Calculations on C2H6/α-cristobalite SiO2(101), single-silanol density 4.9 nm⁻² (coverage 0.61 per nm², intact) with rev-vdW-DF2//r²SCAN+rVV10 (remark: the same calculation in r2SCAN+rVV10 missed its lab check) yield an Ead (negative values indicate attraction to the surface) of -0.21 eV.
With rev-vdW-DF2//r²SCAN+rVV10, we obtain for HfF4 adsorbed on amorphous HfO2 with 6.7 OH per nm² (coverage 0.84 per nm², intact) (remark: not checked against measurements; one small patch, and a learned potential made the glass) an Ead (negative values indicate attraction to the surface) of -2.69 eV.